First-principles data

| formula | system | theory | remark | Ru 3d5/2 core-level binding energy (CLBE, Fermi-level reference, aligned to one measured peak) [eV] | Ru 3d5/2 binding energy shift relative to the substrate peak [eV] | initial-state component of the Ru 3d5/2 binding energy shift with respect to the substrate line [eV] | final-state contribution to the Ru 3d5/2 core-level shift relative to the substrate peak [eV] |
|---|---|---|---|---|---|---|---|
| clean Ru(0001) surface | surface Ru atom (bonded to 9 Ru, and to N of the adsorbate; 0.1 Å above the adsorbate-free surface's top heavy atom) beside intact adsorbed NEt3, θ = 0.99 nm⁻² | r²SCAN ΔSCF on r²SCAN+rVV10 geometries | its lab check passed, but had no case like this | 279.75 | -0.24 | -0.19 | -0.05 |